Computed values

PBEsol gives a single Pt adatom on Ti(0001) under 1.5% of biaxial tension a closest Ti separation at the energetically most favourable adsorption site of 2.45 Å, a vertical distance above the outermost atom of the clean surface, at the minimum-energy site of 1.71 Å and an abs(μ_spin) on the adatom (Hirshfeld, lowest site) of 0.00 Bohr magnetons.
r2SCAN+rVV10 predicts that a single W adatom on the Al(111) surface whose outermost layer is one-quarter Ti (remark: the added element's arrangement is assumed) has a closest Ti separation at the energetically most favourable adsorption site of 2.27 Å, a vertical distance above the outermost atom of the clean surface, at the minimum-energy site of 1.61 Å and an abs(μ_spin) on the adatom (Hirshfeld, lowest site) of 0.00 Bohr magnetons.
rev-vdW-DF2 predicts that a single Ga adatom on bare TiN(111), ending in Ti (remark: the program warned about an electronic state) has a distance to the closest Ti atom at the transition state for the easiest surface hop of 2.58 Å, a perpendicular height at the transition state for the most favourable hop, referenced to the clean surface's highest atom of 2.05 Å, an atoms-in-molecules (AIM) charge at the saddle point of the minimum-barrier hop of -0.51 e and a magnitude of the adatom's Hirshfeld magnetic moment (spin only) at the easiest hop's transition state of 0.02 Bohr magnetons.